Compound  Symmetry  System  Method  Remark  Result
hexagonal La2O3  P-3m1  vanadium (V, which isn't a vacancy) on La's site, in its lowest form at each charge  HSE  the supercell may bias an open shell's anisotropy; not checked against measurements  lowest eigenvalue of the elastic dipole tensor in charge state +1, with the Fermi level at the VBM (positive for lattice expansion) -7.1 eV; second-largest principal value of the elastic dipole tensor P_ij at q = +1 with the Fermi level at the valence band edge (positive sign for expansion) -6.3 eV; P_1 in the +1 charge state for E_F = E_v (elastic dipole principal values ordered P_1 ≥ P_2 ≥ P_3, positive for dilatation of the crystal) 3.9 eV
Br in place of one Si atom 4.4 Å below the Co/Si-terminated CoSi(100) surface  -  -  RPBE on rescaled rev-vdW-DF2 geometries  the same calculation in rev-vdW-DF2 missed its lab check on pure metals; the clean slab may be magnetic  energy to replace one silicon atom with bromine, referred to gaseous HBr less half a molecule of H₂ and to solid silicon 5.71 eV